Computed values

1. gaseous Sb(OEt)3: PBE0-D3(BJ) dipole moment 1.33 D, HOMO energy -7.47 eV, calculated HOMO-LUMO gap 6.80 eV, zero-point energy 552.6 kJ/mol, standard entropy at 298 K 515 J/(mol K), harmonic wavenumber of the strongest infrared band 1091 cm-1